1. Sr4BiO7 (P21, No. 4): r²SCAN and HSE06 piezoelectric stress coefficient e33 maximized over crystal orientation 0.24 C m⁻², maximum longitudinal piezoelectric coefficient d33* 1.9 pC/N, highest piezoelectric d constant for shear deformation 6.3 pC/N, magnitude of the hydrostatic piezoelectric strain constant 2.3 pC/N, largest longitudinal piezoelectric voltage constant 14.1 mV m/N, (k_t²)_max 0.3 %